Computed values

With PBEsol, we obtain for orthorhombic Ir5Cr [No. 65] (with the lattice vectors of CrCu5) a lowest optical phonon at the zone centre (negative if imaginary) of 154.8 cm⁻¹.